{"formula": "Rb₂Co₂NiS₄ (110)", "sg": "Fmmm", "case": "slab thickness = 9.8 Å", "xc": "HSE12s", "calculated E_g [eV]": 1.60}
{"formula": "NaGaO₂ (sodium metagallate)", "sg": "I-42d", "case": "(110) surface plane, slab thickness = 5.5 Å", "xc": "PBEsol", "calculated E_g [eV]": 2.38}
{"formula": "Cd₆S₂SeTe₃", "sg": "Cm", "xc": "GW (G0W0@r2SCAN)", "calculated E_g [eV]": 1.27}
{"formula": "ordered InP₀.₂As₀.₂Sb₀.₆ (010)", "sg": "Imm2", "case": "slab thickness = 6.7 Å", "xc": "PBEsol", "remark": "doubtful: the gap is so narrow that the bands may be crossed or inverted", "calculated E_g [eV]": 0.03}
{"formula": "Ba2HgAsSb", "sg": "P21/m", "xc": "HSE06", "calculated E_g [eV]": 0.73}
{"formula": "CsScS2", "sg": "P63/mmc", "case": "(11-20) surface, 5.7 Å film", "xc": "HSE06", "calculated E_g [eV]": 2.61}
{"formula": "Zr₆Ru₂Li₃Zn", "sg": "I4mm", "xc": "LDA (VWN)", "calculated E_g [eV]": 0.00}
{"formula": "La₂Y₃Bi₄Sb", "sg": "Imm2", "xc": "SCAN", "calculated E_g [eV]": 0.00}
{"formula": "HfRuSi (010)", "sg": "Pnma", "case": "slab thickness = 8.1 Å", "xc": "PBEsol", "calculated E_g [eV]": 0.00}
{"formula": "Cs₂BaCdHgS₄", "sg": "Cm", "xc": "HSE06", "calculated E_g [eV]": 2.34}
{"formula": "SnGe", "sg": "Pmma", "case": "(001) surface, 6.2 Å film, hydrogen-capped", "xc": "optPBE-vdW", "calculated E_g [eV]": 0.60}
{"formula": "ordered CdS₀.₄Se₀.₆", "sg": "R3m", "xc": "HSE06", "calculated E_g [eV]": 1.52}
{"formula": "Fe₂PtAu", "case": "(110)-oriented film, slab thickness of about 8 Å", "xc": "r2SCAN", "calculated E_g [eV]": 0.00}
{"formula": "HfMn₂O₃", "sg": "P-62c", "xc": "HSE03", "calculated E_g [eV]": 0.00}
{"formula": "Mn (elemental manganese)", "sg": "R-3m", "case": "(10-11) surface plane, slab thickness = 10.6 Å", "xc": "PBEsol", "remark": "doubtful", "calculated E_g [eV]": 0.00, "observed": "bulk Mn (β, P4132): band gap = 0 eV (metallic, no gap)"}
{"formula": "LaZnAl (100)", "sg": "C2/m", "case": "slab thickness = 7.6 Å", "xc": "HSE06", "calculated E_g [eV]": 0.00}
{"formula": "La2Sc", "sg": "R32", "case": "(10-10) surface, 5.3 Å film", "xc": "HSE12s+SOC", "calculated E_g [eV]": 0.00}
{"formula": "InGa₂Al₃Sb₂P₄", "sg": "P1", "xc": "HSE06", "calculated E_g [eV]": 1.68}
{"formula": "Ba₃Bi₂S₈", "sg": "P-3m1", "xc": "sX-LDA", "calculated E_g [eV]": 0.82}
{"formula": "Pt₂GeBi (010)", "sg": "Pbcm", "case": "slab thickness = 10.9 Å", "xc": "HSE12", "calculated E_g [eV]": 0.00}
{"formula": "Ni₅Pt₃Si₄", "sg": "I-42m", "xc": "HSE06", "calculated E_g [eV]": 0.00}
{"formula": "ordered Al₀.₅Ga₀.₅In₃N₃As", "sg": "Cm", "xc": "MS1", "calculated E_g [eV]": 0.00}
{"formula": "NbCoSi", "sg": "Pnma", "xc": "HSE06", "calculated E_g [eV]": 0.00}
{"formula": "TiPt (001)", "sg": "Pnma", "case": "slab thickness = 8.2 Å", "xc": "TM", "calculated E_g [eV]": 0.00}